Simulation summary

amorphous MoO3 with 4.1 OH per nm² (a model of molybdenum's native oxide), H2 adsorbed on a full inhibitor layer of acetic acid (bound by AcOH + OH* → C2H3O2* + H2O; 4.1 per nm²), 1.46 nm² cell
functional: transition-state theory on ωB97M-V//r²SCAN+rVV10
remark: r2SCAN+rVV10 missed its lab check on layers' densities and losses; one patch of a glass that a learned potential made; the reference surface relaxed to a lower form
log10 of the rate constant of molecular desorption in s⁻¹ (150 °C): 12.9
log10 of the rate constant of molecular desorption in s⁻¹ (250 °C): 12.9
log10 of the rate constant of molecular desorption in s⁻¹ (350 °C): 12.8
log10 of the rate constant of molecular desorption in s⁻¹ (450 °C): 12.8

methyl-terminated amorphous SiO2 with residual OH (2.8 Si-CH3 and 1.4 OH per nm²), a model of SiOCH, reaction Si(NCO)4 → SiC4N4O4(CH3)* (in which the surface's Si-C bond parts, with what it took from the surface in brackets), 1.45 nm² periodic slab, gas held at 10 Pa
functional: transition-state theory on HSE06-D3(BJ)//r²SCAN+rVV10
remark: r2SCAN+rVV10 missed its lab check on sticking probabilities; one patch of a glass that a learned potential made; the slab may have a lower form; with estimated vibrations
log10 of the net rate per site in s⁻¹, ignoring competing reactions (150 °C): -25.4
log10 of the net rate per site in s⁻¹, ignoring competing reactions (250 °C): -21.1
log10 of the net rate per site in s⁻¹, ignoring competing reactions (350 °C): -18.2
log10 of the net rate per site in s⁻¹, ignoring competing reactions (450 °C): -16.0

pristine (100) surface of TiN, reaction [CH3O]* + Ru(chd)(CO)3 → [CH3O]Ru(chd)(CO)2* + CO (Ru(chd)(CO)3 = tricarbonyl(1,3-cyclohexadiene)ruthenium) at a full inhibitor layer of trimethoxy(propyl)silane (bound by Si(nPr)(OMe)3 → SiC5H13O2* + CH3O*; 1.7 per nm²), less one molecule per cell,, 1.78 nm² periodic slab, gas held at 10 Pa
functional: transition-state theory on r²SCAN+rVV10
remark: not checked against measurements; a spectator ligand has slipped on or left its metal; with estimated vibrations
log10 of the prefactor of the reaction from the adsorbed state in s⁻¹ (250 °C): 13.1
log10 of the rate constant of the reaction from the adsorbed state in s⁻¹ (250 °C): -15.7

a-HfO2 with 6.7 F/nm², reaction Ru(EtCp)2 → Ru(EtCp)* + EtCp* (Ru(EtCp)2 = bis(ethylcyclopentadienyl)ruthenium) at a full inhibitor layer of aniline (bound by aniline → aniline*; 3.3 per nm²), 1.19 nm² periodic slab, gas held at 10 Pa
functional: transition-state theory on optB88-vdW//r²SCAN+rVV10
remark: not checked against measurements; from a constrained structure, not a true saddle; one patch of a glass that a learned potential made; the final products' energy is unknown; the slab has a lower form; with estimated vibrations
log10 of the net rate per site in s⁻¹, ignoring competing reactions (150 °C): -42.7
log10 of the net rate per site in s⁻¹, ignoring competing reactions (250 °C): -34.7
log10 of the net rate per site in s⁻¹, ignoring competing reactions (350 °C): -29.3

bare W(110) surface, WF6 adsorbed on a full inhibitor layer of acetic acid (bound by AcOH → C2H3O2* + ½ H2; 7.4 per nm²), 1.48 nm² of surface per supercell
functional: r²SCAN+rVV10
remark: the adsorbed precursor is ionized, so this holds only at about one per cell
shortest distance from the molecule's F to an inhibitor's H: 2.25 Å
height of the precursor's W above the undisturbed layer's top heavy atom: 3.4 Å
net Bader charge of the adsorbed molecule: -0.58 e

bare Ru(0001) surface, reaction [C5H7O2]* + HfCp2Me2 → Me* + [C5H7O2]Hf(C5H5)2Me* (HfCp2Me2 = bis(cyclopentadienyl)dimethylhafnium) at a full inhibitor layer of acetylacetone (enol) (bound by Hacac → C5H7O2* + ½ H2; 2.5 per nm²), 1.57 nm² of surface per supercell
functional: r²SCAN+rVV10
remark: other bonds change too
reacting Hf-O distance at the transition state: 2.82 Å
reacting Hf-C distance at the transition state: 2.51 Å
reacting C-Ru distance at the transition state: 2.24 Å

bare Cu(111), reaction HfI4 → HfI3* + I* at a full inhibitor layer of butylphosphonic acid (bound by BuPO3H2 → PC4H10O3* + ½ H2; 5.4 per nm²), 1.48 nm² cell
functional: optB88-vdW//r²SCAN+rVV10
remark: not checked against measurements; a product has no bond to the surface, and might desorb; a surface atom is drawn up, over an unknown barrier; includes a rearrangement of the surface; the inhibitors move aside, over an unknown barrier
reaction energy (from the separated reactants to the adsorbed products): -0.79 eV

Si(100)-(2×1), with one H on each dimer atom, carrying the product of Mo(MeCp)(CO)2(NO) → Mo(MeCp)(CO)(NO)* + CO, H2 adsorbed, 1.18 nm² cell
functional: transition-state theory on optB88-vdW//r²SCAN+rVV10
remark: not checked against measurements
Arrhenius activation energy of molecular desorption (250 °C): 0.01 eV
log10 of the rate constant of molecular desorption in s⁻¹ (150 °C): 11.8
log10 of the rate constant of molecular desorption in s⁻¹ (250 °C): 11.8
log10 of the rate constant of molecular desorption in s⁻¹ (350 °C): 11.8
log10 of the rate constant of molecular desorption in s⁻¹ (450 °C): 11.8

(0001)-oriented β-Si3N4 surface functionalized with chlorine at 6.0 atoms/nm² and NH at 6.0 groups/nm², reaction N-H* + HfCp(NMe2)3 → N-Hf(C5H5)(NMe2)2* + HNMe2 (HfCp(NMe2)3 = (cyclopentadienyl)tris(dimethylamido)hafnium), 1.50 nm² periodic slab, gas held at 10 Pa
functional: transition-state theory on ωB97M-V//r²SCAN+rVV10
remark: r2SCAN+rVV10 missed its lab check on sticking probabilities; a higher saddle may lie on the way; an unconfirmed saddle; an upper limit; with estimated vibrations
log10 of the rate constant of the reaction from the adsorbed state in s⁻¹ (250 °C): -24.0

non-crystalline InGaZnO4 with 6.9 surface OH groups per square nanometer, reaction Ru(tmm)(CO)3 → Ru(tmm)(CO)2* + CO (Ru(tmm)(CO)3 = tricarbonyl(trimethylenemethane)ruthenium) at a full inhibitor layer of aniline (bound by aniline + OH* → C6H6N* + H2O; 4.3 per nm²), 1.16 nm² of surface per supercell
functional: r²SCAN+rVV10
remark: not checked against measurements; from a constrained structure, not a true saddle; one patch of a glass that a learned potential made; the slab has a lower form
transition-state energy (relative to the separated reactants): 4.12 eV
activation barrier (from the adsorbed state): 4.71 eV
shift of the transition-state energy by the inhibitor (inhibited less uninhibited surface, each at its best site): 3.46 eV

bare Rh(111) surface, reaction SiMe3(NMe2) → C5H14NSi* + H* (by C-H scission; SiMe3(NMe2) = (dimethylamino)trimethylsilane), 0.99 nm² of surface per supercell
functional: optB88-vdW//r²SCAN+rVV10
remark: not checked against measurements; its electronic state is in doubt; r2SCAN+rVV10's magnetism here may be an artefact
reaction energy (from the separated reactants to the adsorbed products, with the surface annealed): -1.50 eV

clean C54-TiSi2(001), reaction Mo(PhEt)2 → C16H19Mo* + H* (by C-H scission; Mo(PhEt)2 = bis(ethylbenzene)molybdenum), 1.57 nm² of surface per supercell
functional: optB88-vdW//r²SCAN+rVV10
remark: r2SCAN+rVV10 missed its lab check on barriers; a higher saddle may lie on the way; a structure isn't fully relaxed; crowded by its periodic images; the slab has a lower form
transition-state energy (relative to the separated reactants): -2.36 eV

hydroxylated m-ZrO2(-111) surface (4.5 bridging OH/nm²), HfCl4 adsorbed on a full inhibitor layer of acetic acid (bound by AcOH + OH* → C2H3O2* + H2O; 4.5 per nm²), 1.33 nm² periodic slab, gas held at 10 Pa
functional: transition-state theory on optB88-vdW//r²SCAN+rVV10
remark: not checked against measurements; the adsorbed precursor has a lower state, perhaps behind a barrier; with estimated vibrations
log10 of the equilibrium fractional coverage by the intact molecule, ignoring reactions (250 °C): 0.0

non-crystalline Al2O3 with 7.2 surface OH groups per square nanometer, reaction MoF6 → MoF5* + F* at a full inhibitor layer of (dimethylamino)trimethylsilane (bound by SiMe3(NMe2) + H* → SiC3H9* + C2H7N; 2.7 per nm²), 1.11 nm² periodic slab, gas held at 10 Pa
functional: transition-state theory on optB88-vdW//r²SCAN+rVV10
remark: not checked against measurements; one patch of a glass that a learned potential made; the slab has a lower form; with estimated vibrations
log10 of the net rate per site in s⁻¹, ignoring competing reactions (250 °C): -19.0
log10 of the net rate per site in s⁻¹, ignoring competing reactions (400 °C): -15.0

bare Ir(111) surface, MoO2Cl2 adsorbed on a full inhibitor layer of butanethiol (bound by BuSH → C4H9S* + ½ H2; 5.7 per nm²), less one molecule per cell,, 1.59 nm² of surface per supercell
functional: optB88-vdW//r²SCAN+rVV10
remark: not checked against measurements; the adsorbed precursor is ionized, so this holds only at about one per cell
molecular adsorption energy (negative if bound): -1.11 eV

bare Mo(110) surface, reaction CH3O3S* → CH3O2S* + O* at a full inhibitor layer of methanesulfonic acid (bound by MeSO3H → CH3SO3* + ½ H2; 5.9 per nm²), 1.54 nm² of surface per supercell
functional: transition-state theory on r²SCAN+rVV10
remark: this method missed its lab check on layers' densities and losses; with estimated vibrations
Arrhenius activation energy of the forward reaction (250 °C): 1.41 eV
log10 of the prefactor of the forward reaction in s⁻¹ (250 °C): 13.5
log10 of the rate constant of the forward reaction in s⁻¹ (250 °C): 0.0
log10 of the forward rate per site in s⁻¹, ignoring the reverse reaction (250 °C): 0.0

(0001) surface of wurtzite CoO bearing 5.7 bridging OH groups per square nanometre, representing cobalt native oxide, tricarbonyl(trimethylenemethane)ruthenium adsorbed on a full inhibitor layer of butylphosphonic acid (bound by BuPO3H2 → PC4H10O3* + H*; 2.8 per nm²), 1.40 nm² periodic slab, gas held at 10 Pa
functional: transition-state theory on HSE06-D3(BJ)//r²SCAN+rVV10
remark: not checked against measurements; with estimated vibrations
log10 of the equilibrium fractional coverage by the intact molecule, ignoring reactions (250 °C): -8.5